Computed values

[LDA] rhombohedral ZrPtNi3Pd in R3m, #160 (remark: doubtful: the cell and its end members may not have kept one structure): energy of mixing from ZrPtNi4 and ZrPtPd4 in the F-43m structure = 14.80 meV/atom
[HSE06] tetragonal AgCu5 in P4/mmm, #123: density of states within about 0.2 eV of the Fermi level = 0.224 states/eV per atom
[r2SCAN] Nb3WSe8, neutral Se vacancy (site 3 of 4) in a sheet, 36-atom cell: work function = 5.38 eV
[PBEsol] monoclinic NbV3As4Te4 in C2, #5: magnetic moment = 0.22 μB/atom
[r²SCAN+rVV10] (010) monoclinic ScCoTiSi2 surface in C2/m, #12, 3.9 Å thin film: surface energy = 2.40 J/m2
[PET-MAD-S 1.6 (machine-learned potential)] trigonal MgZn3SSe3 in P3m1, #156: volume = 22.8 Å³/atom
[DD-RSH-CAM] CuGaSnSe4 in I-4, neutral Se vacancy, 35-atom cell: calculated widest gap near the Fermi level = 1.775 eV, calculated gap between filled and empty levels = 1.775 eV [measured: undoped CuGaSnSe4 (tetragonal): band gap = 1.42 eV]
[PBEsol] Ta6VFe in I4/mmm, (100) surface, 8.9 Å film: density of states within about 0.2 eV of the Fermi level = 1.089 states/eV per atom